DFT-HSE06 gives Pd on Hf's site in monoclinic HfO2 (P21/c) (charge +2, spin 1, about C1 symmetry, nucleus: O with 1 Pd at 2.10 Å and 3 Hf at 2.20 to 2.46 Å, 3.14 Å from the atom with the most spin) a ¹⁷O A_iso of -6.59 MHz, an anisotropic ¹⁷O hyperfine coupling constant b (A∥ = a + 2b) of -4.69 MHz, an oxygen-17 quadrupole coupling constant (QCC) of -5.48 MHz, a nuclear quadrupole coupling asymmetry η of 0.30, a spin-up minus spin-down electron count in the atom's Voronoi cell of 0.055 electrons and a s contribution to the site's PAW-sphere spin magnetisation of 0.002 electrons.